DFT results

## Sc2Si4O11 [C2/c]
r²SCAN results
formation enthalpy: -3.27 eV/atom

## Sc4C3 [I-43d], (310) surface
r²SCAN results
remark: may be polar
surface energy σ: 1.95 J m⁻²

## Ti₂V₂W₃Zn [No. 99]
r²SCAN results
formation enthalpy: -0.09 eV/atom

## LaWB₄ (110) surface [No. 65]
r²SCAN results
electron work function: 3.38 eV

## LiNi₁₂O₁₃ [No. 148]
r²SCAN results
density: 6.60 g/cm3
decomposition energy (negative if stable): 12 meV atom⁻¹
cohesive energy (E_coh): 4.85 eV/atom
density of states at the Fermi level: 0.58 per eV per atom

## WO2 [Pbcn]
r2SCAN+rVV10 results
photon-energy span of the hyperbolic band: 0.00 eV
chroma: 9
CIE 1976 lightness (L*): 57
a* (+ red, − green): 7
CIE b*: -6
solar absorptance of a flat surface: 65 %

## La₅Mg₂N₆ [No. 194]
Meep, on r2SCAN results
wire-grid extinction ratio (ER) at λ = 193 nm: 37.4 dB
WGP transmission T (λ = 193 nm): 27 %

## Cs₃RbTe₃S₃ [No. 1]
r2SCAN+rVV10 results
rigidity modulus: 9 GPa
elastic modulus (E): 23 GPa